When a Ga atom (bonded to 4 O; to 6 O without the defect; 2.22 Å from the defect) at an O vacancy (charge 0; the missing O was bonded to 2 In, 1 Ga and 1 Zn; nearest metals In at 1.8 Å, In at 1.9 Å, Ga at 2.2 Å, Zn at 2.5 Å and Ga at 3.6 Å) in amorphous oxide with a metal composition of In:Ga:Zn = 1:3:2 is calculated with HSE06 on r2SCAN geometries (remark: such values missed their lab check; a learned potential made the glass), the ⁷¹Ga quadrupolar coupling constant C_Q is 27.7 MHz. When a Ga atom (bonded to 4 O; 3.69 Å from the defect) (the lower in coupling of 2 such) at an O vacancy holding two H (charge +2; as one H on metal and a hydroxyl; the missing O was bonded to 4 Ga; nearest metals Ga at 1.8 Å, Ga at 2.1 Å, Ga at 2.2 Å, Ga at 2.4 Å and Ga at 3.3 Å) in Ga$_2$O$_3$ (amorphous) is calculated with HSE06 on r2SCAN geometries (remark: such values missed their lab check; a learned potential made the glass), the ⁷¹Ga quadrupolar coupling constant C_Q is -19.7 MHz. We ran LAK on r2SCAN geometries on a Ga atom (bonded to 4 O; 3.56 Å from the defect) at interstitial H (charge -1; as H on metal; nearest metals Zn at 1.6 Å, Zn at 1.7 Å, Ga at 2.7 Å, Zn at 3.1 Å and In at 3.1 Å) in InGaZnO$_4$ (amorphous, low density, 5.24 g/cm³) (remark: such values missed their lab check; a learned potential made the glass; usually not the lowest form at this charge) and found that its ⁷¹Ga quadrupolar coupling constant C_Q is 11.2 MHz. When a Ga atom (bonded to 4 O at 1.83 to 1.96 Å) in amorphous oxide with a metal composition of In:Ga:Zn = 3:2:1 (defect-free, quenched sample 1) is calculated with r²SCAN (remark: such values missed their lab check; a learned potential made the glass), the ⁷¹Ga quadrupolar coupling constant C_Q is -24.4 MHz and the asymmetry parameter of the nuclear quadrupole interaction is 0.53. When a Ga atom (bonded to 5 O; 2.89 Å from the defect) at interstitial H (charge -1; as H on metal; nearest metals Ga at 1.6 Å, Ga at 2.1 Å, Ga at 2.9 Å, Zn at 3.1 Å and Zn at 3.2 Å) in amorphous GaZnO_x (Ga/Zn = 2/1) is calculated with LAK on r2SCAN geometries (remark: such values missed their lab check; a learned potential made the glass; usually not the lowest form at this charge; includes a lasting rearrangement of the glass), the ⁷¹Ga quadrupolar coupling constant C_Q is -23.9 MHz. We ran LAK on r2SCAN geometries on a Ga atom (bonded to 5 O at 1.90 to 2.01 Å) in amorphous oxide with a metal composition of In:Ga:Zn = 1:2:1 (defect-free, quenched sample 1) (remark: such values missed their lab check; a learned potential made the glass) and found that its ⁷¹Ga quadrupolar coupling constant C_Q is 14.6 MHz. When a Ga atom (bonded to 5 O; 3.94 Å from the defect) at interstitial H (charge -1; as H on metal; nearest metals Ga at 1.7 Å, Ga at 1.8 Å, Ga at 2.3 Å, Ga at 2.8 Å and In at 3.3 Å) in amorphous InGaO_x (In/Ga = 1/5) is calculated with HSE06 on r2SCAN geometries (remark: such values missed their lab check; a learned potential made the glass; usually not the lowest form at this charge), the ⁷¹Ga quadrupolar coupling constant C_Q is 17.3 MHz. When a Ga atom (bonded to 4 O; 2.93 Å from the defect) at interstitial H (charge -1; as a hydroxyl; nearest metals Ga at 2.4 Å, Ga at 2.5 Å, Ga at 2.9 Å, In at 3.1 Å and Ga at 3.3 Å) in amorphous oxide with a metal composition of In:Ga:Zn = 1:4:1 is calculated with HSE06 on r2SCAN geometries (remark: such values missed their lab check; a learned potential made the glass; metals trap two of the electrons, and in HSE06 such forms are almost never as stable as charge +1; the sign means little, as η is near 1), the ⁷¹Ga quadrupolar coupling constant C_Q is -20.6 MHz. When a Ga atom (bonded to 5 O; 3.84 Å from the defect) at interstitial H (charge -1; as H on metal; nearest metals In at 1.9 Å, In at 1.9 Å, Ga at 2.7 Å, Ga at 2.8 Å and Ga at 3.3 Å) in amorphous In-Ga oxide (In:Ga = 1:2) is calculated with r²SCAN (remark: such values missed their lab check; a learned potential made the glass; usually not the lowest form at this charge), the ⁷¹Ga quadrupolar coupling constant C_Q is -12.0 MHz and the asymmetry parameter of the nuclear quadrupole interaction is 0.73. When a Ga atom (bonded to 4 O; 2.85 Å from the defect) at interstitial H (charge +1; as a hydroxyl; nearest metals Ga at 2.3 Å, Ga at 2.3 Å, Ga at 2.5 Å, Ga at 2.9 Å and In at 3.2 Å) in amorphous InGaO_x (In/Ga = 1/1) is calculated with HSE06 on r2SCAN geometries (remark: such values missed their lab check; a learned potential made the glass), the ⁷¹Ga quadrupolar coupling constant C_Q is -16.2 MHz. We ran r²SCAN on a Ga atom (bonded to 4 O; 3.79 Å from the defect) at an O vacancy holding one H (charge +1; as H on metal; the missing O was bonded to 2 Ga and 2 Zn; nearest metals Ga at 1.8 Å, Zn at 2.0 Å, Ga at 2.5 Å, Zn at 2.7 Å and Zn at 2.9 Å) in amorphous GaZnO_x (Ga/Zn = 1/1) (remark: such values missed their lab check; a learned potential made the glass; the sign means little, as η is near 1) and found that its ⁷¹Ga quadrupolar coupling constant C_Q is 11.2 MHz and its asymmetry parameter of the nuclear quadrupole interaction is 1. We ran HSE06 on r2SCAN geometries on a Ga atom (bonded to 5 O at 1.85 to 2.07 Å) (the lower in coupling of 2 such) in amorphous In-Ga-Zn oxide (In:Ga:Zn = 4:1:1) (defect-free, quenched sample 2) (remark: such values missed their lab check; a learned potential made the glass) and found that its ⁷¹Ga quadrupolar coupling constant C_Q is -12.7 MHz. When a Ga atom (bonded to 5 O; 3.41 Å from the defect) at interstitial H (charge -1; as H on metal; nearest metals In at 1.7 Å, In at 2.1 Å, Zn at 2.5 Å, In at 3.2 Å and In at 3.4 Å) in amorphous oxide with a metal composition of In:Ga:Zn = 2:1:1 is calculated with LAK on r2SCAN geometries (remark: such values missed their lab check; a learned potential made the glass; usually not the lowest form at this charge; includes a lasting rearrangement of the glass), the ⁷¹Ga quadrupolar coupling constant C_Q is -13.9 MHz. We ran r²SCAN on a Ga atom (bonded to 5 O; 3.71 Å from the defect) at interstitial H (charge +1; as a hydroxyl; nearest metals Ga at 2.3 Å, Ga at 2.5 Å, Ga at 2.6 Å, In at 2.7 Å and In at 3.5 Å) in amorphous oxide with a metal composition of In:Ga:Zn = 2:2:1 (remark: such values missed their lab check; a learned potential made the glass; includes a lasting rearrangement of the glass; the sign means little, as η is near 1) and found that its ⁷¹Ga quadrupolar coupling constant C_Q is -8.3 MHz and its asymmetry parameter of the nuclear quadrupole interaction is 0.98. When a Ga atom (bonded to 4 O and 1 H; to 4 O without the defect; 1.83 Å from the defect) at an O vacancy holding two H (charge 0; as two H on metals; the missing O was bonded to 1 In and 3 Zn; nearest metals Zn at 1.9 Å, Zn at 2.1 Å, In at 2.1 Å, Zn at 2.8 Å and Zn at 3.3 Å) in amorphous oxide with a metal composition of In:Ga:Zn = 3:1:1 is calculated with LAK on r2SCAN geometries (remark: such values missed their lab check; a learned potential made the glass), the ⁷¹Ga quadrupolar coupling constant C_Q is -22.5 MHz. When a Ga atom (with a share of the trapped electrons; neighbours O at 1.85, 1.91 and 1.99 Å; nearest metal Ga at 2.42 Å; 1.72 Å from the defect) at an O vacancy (charge 0; the missing O was bonded to 2 Ga and 2 Zn; nearest metals Ga at 1.6 Å, Ga at 1.7 Å, Zn at 2.6 Å, Zn at 2.8 Å and Zn at 3.3 Å) in amorphous GaZnO_x (Ga/Zn = 1/2) is calculated with HSE06 on r2SCAN geometries (remark: such values missed their lab check; a learned potential made the glass; includes a lasting rearrangement of the glass), the ⁷¹Ga quadrupolar coupling constant C_Q is -30.8 MHz and the asymmetry parameter of the nuclear quadrupole interaction is 0.45. We ran r²SCAN on a Ga atom (bonded to 4 O; 3.65 Å from the defect) at an O vacancy (charge +2; the missing O was bonded to 1 In and 3 Zn; nearest metals Zn at 1.9 Å, Zn at 2.1 Å, In at 2.2 Å, Zn at 2.5 Å and Zn at 3.6 Å) in amorphous oxide with a metal composition of In:Ga:Zn = 1:1:4 (remark: such values missed their lab check; a learned potential made the glass) and found that its ⁷¹Ga quadrupolar coupling constant C_Q is -13.4 MHz and its asymmetry parameter of the nuclear quadrupole interaction is 0.75. We ran HSE06 on r2SCAN geometries on a Ga atom (bonded to 4 O; 2.79 Å from the defect) at interstitial H (charge -1; as a hydroxyl; nearest metals In at 2.7 Å, In at 2.7 Å, In at 2.7 Å, Ga at 2.8 Å and In at 3.2 Å) in amorphous In-Ga oxide (In:Ga = 3:1) (remark: such values missed their lab check; a learned potential made the glass; metals trap two of the electrons, and in HSE06 such forms are almost never as stable as charge +1; includes a lasting rearrangement of the glass) and found that its ⁷¹Ga quadrupolar coupling constant C_Q is 23.8 MHz. When a Ga atom (bonded to 4 O; 3.73 Å from the defect) at interstitial H (charge -1; as a hydroxyl; nearest metals Ga at 2.5 Å, Ga at 2.6 Å, Zn at 2.7 Å, Zn at 2.7 Å and Zn at 3.0 Å) in amorphous oxide with a metal composition of In:Ga:Zn = 2:1:2 is calculated with LAK on r2SCAN geometries (remark: such values missed their lab check; a learned potential made the glass; it may ionize in a larger cell; metals trap two of the electrons, and in HSE06 such forms are almost never as stable as charge +1; includes a lasting rearrangement of the glass; the sign means little, as η is near 1), the ⁷¹Ga quadrupolar coupling constant C_Q is 12.2 MHz.